Computed values

LDA run on Nb1 Ni1 Sn1 (F-43m, cubic) finished: electronic density of states near the Fermi level (within about 0.2 eV) = 1.225 states/eV per atom, average Fermi velocity = 2.316 10⁵ m/s, shear modulus (VRH average) = 73.19 GPa, Young's modulus (Voigt–Reuss–Hill average) = 191.9 GPa, elastic constant C11 = 279.9 GPa, elastic constant C12 = 114.1 GPa